At the PBEsol level, Fe₄Co₄SiGe₃ (Pm) shows a density of states within about 0.4 eV of the Fermi level of 1.034 states/eV per atom, a spin polarisation near the Fermi level of -42.71 % and a largest spin moment on one atom of 2.217 μB.

At the LDA level, InGeSb (Cm) (on the lattice of InSnSb) shows a density of states within about 0.4 eV of the Fermi level of 0.495 states/eV per atom.

According to r2SCAN, ZnPtAg₃ (Cm) has a density of states within about 0.4 eV of the Fermi level of 0.297 states/eV per atom.

At the MS0 level, Ta₂Co₃NiSi₆ (R3m) (at 6 GPa) shows a density of states within about 0.4 eV of the Fermi level of 0.333 states/eV per atom.

According to r2SCAN, MoFeB₂ (Pnma) has a density of states within about 0.4 eV of the Fermi level of 0.506 states/eV per atom.

At the r2SCAN level, La₂CoGa₈ (P4/mmm) (+2% uniaxial strain along [100]) shows a density of states within about 0.4 eV of the Fermi level of 0.389 states/eV per atom, an energy relative to the unstrained cell of 3.318 meV/atom and a uniaxial stress, positive in tension of 2.636 GPa.

According to OFR2, Ta₃Al₂S₆ (R32) has a density of states within about 0.4 eV of the Fermi level of 0.253 states/eV per atom.

According to vdW-DF3-opt1, Zr4TaGe3 (I4/mcm) has a density of states within about 0.4 eV of the Fermi level of 0.662 states/eV per atom.